When CCCHCHO* → CCCHCO* + H* on Cu(111) is calculated with harmonic transition-state theory on RPBE//rev-vdW-DF2, the decadic logarithm of the forward rate coefficient in s⁻¹ at 200 °C is 4.1, the decadic logarithm of the forward rate coefficient in s⁻¹ at 300 °C is 5.7, the decadic logarithm of the forward rate coefficient in s⁻¹ at 400 °C is 6.9 and the log10 of the site-normalized backward rate constant in s⁻¹ at unit coverages, 300 °C is 13.1.

We ran HSE on NiAs-type PtBi (space group P63/mmc) (r2SCAN structure) and found that its average Fermi velocity is 11.8 ×10⁵ m/s.

We ran r2SCAN+rVV10 on HfCp2Me2 adsorbed on α-cristobalite SiO2(101) with 2.4 OSiMe3 and 2.4 OH per nm² (coverage 0.61 × 10¹⁴ cm⁻², molecular state) (remark: one of several forms of this termination) and found that its deformation energy of the surface is 0.01 eV, its deformation energy of the adsorbate is 0.00 eV, its interaction energy between the deformed adsorbate and the deformed surface is -0.55 eV and its nonlocal correlation contribution to the adsorption energy (dispersion) is -0.39 eV.

We ran CCSD(T)//ωB97X-D3(BJ) on ScCl2⁺ formation from gas-phase ScFCl2 (e⁻ + ScFCl2 → ScCl2⁺ + F + 2e⁻) (remark: not checked against measurements) and found that its minimum energy thermochemically required for the reaction at 0 K is 14.00 eV.

When GB diffusion of Se in the Σ5 (210)[001] symmetric tilt GB of fcc Ag is calculated with r²SCAN (remark: this method missed its lab check; may depend on the cell's width), the sum of migration energy along [001] and any defect formation energy is 0.57 eV, the sum of migration energy along [1-20] and any defect formation energy is 0.73 eV, the minimum activation energy over directions, referenced to bulk diffusion is -0.64 eV and the segregation-corrected activation energy difference, Qgb + E_seg − Q_bulk (easiest direction) is -1.11 eV.

We ran GGA-PBEsol on H randomly substituted for N in TaN (space group #225) (c = 12.0/100 per lattice site, or 24% relative to N sites only) (remark: the perfect host distorts too) and found that its crystal density is 15.5 g/cm3 and its ΔV/V0 vs. the defect-free crystal with equal site count (uncertainty ≥ 0.5 percentage points) is -2.0 %.

We ran HSE on a defect pair of a substitutional Ti impurity at the Hf site and an O vacancy defect (TiHf–VO) in HfO2 (space group #29) (most favourable atomic arrangement for each defect charge) (remark: the supercell may bias an open shell's anisotropy; not checked against measurements) and found that its lowest principal value of the defect elastic dipole, q = +1, Fermi energy at the valence-band maximum (expansion positive) is -9.7 eV, its middle of the three eigenvalues of the elastic dipole P, charge state q = +1, Fermi level pinned at the VBM, P > 0 for expansion is -3.6 eV and its elastic dipole tensor, max. principal value (q = +1, EF at VBM, > 0 for expansion) is 2.6 eV.

We ran LDA on polar orthorhombic (Pca21) HfO2 with Y on 12.5% of the cation sites and compensating vacancies on 3.12% of the O sites (stress-free, one quasi-random Hf28Y4O62 cell) and found that its lattice constant a is 5.188 Å, its lattice parameter b is 5.016 Å and its cell parameter c is 5.061 Å.

When a Ga atom (bonded to 4 O; 3.51 Å from the defect) at an O vacancy holding one H (charge +1; as H on metal; the missing O was bonded to 2 Ga and 2 Zn; nearest metals Ga at 1.9 Å, Zn at 2.0 Å, Zn at 2.3 Å, Ga at 2.4 Å and Ga at 3.2 Å) in amorphous Ga-Zn-O with Ga:Zn = 5:1 is calculated with HSE06 on r2SCAN geometries (remark: such values missed their lab check; a learned potential made the glass), the ⁷¹Ga QCC (C_Q) is 15.6 MHz.

When an O atom (bonded to 1 In and 2 Ga at 1.80 to 2.13 Å) in amorphous InGaZnO4 of low density (5.24 g/cm³) (defect-free, quenched sample 1) is calculated with r2SCAN with semicore states (remark: such values missed their lab check; a learned potential made the glass), the ¹⁷O QCC (C_Q) is 4.64 MHz.

We ran transition-state theory on r2SCAN+rVV10 on bis(acetylacetonato)dioxomolybdenum adsorbed on a full inhibitor layer of acetic acid (bound by AcOH → C2H3O* + O* + ½ H2; 3.9 per nm²) on clean (110) surface of molybdenum (simulation cell cross-section 1.54 nm²) (remark: not checked against measurements; with estimated vibrations) and found that its activation energy for molecular desorption from the Arrhenius equation at 250 °C is 3.32 eV, its log10 of the frequency factor for molecular desorption in s⁻¹ at 250 °C is 22.2, its base-10 logarithm of the rate constant for desorption of the intact molecule in s⁻¹ at 150 °C is -17.4, its base-10 logarithm of the rate constant for desorption of the intact molecule in s⁻¹ at 250 °C is -9.8 and its base-10 logarithm of the rate constant for desorption of the intact molecule in s⁻¹ at 350 °C is -4.7.

When regular network O atom close to the interface of amorphous Al2O3 on amorphous InGa3Zn2O8 (2.8 Å into the amorphous InGa3Zn2O8 from interface 2, total charge +1, reaction: O-H → H on another O, sought towards the channel's middle) is calculated with r2SCAN + harmonic transition-state theory (remark: one path at one site in one model; only H's modes are counted; no tunnelling; not checked against measurements), the ratio of forward rate constants for H and D, kf(H)/kf(D), at 125 °C is 3.7 and the ratio of forward rate constants for H and D, kf(H)/kf(D), at 400 °C is 2.4.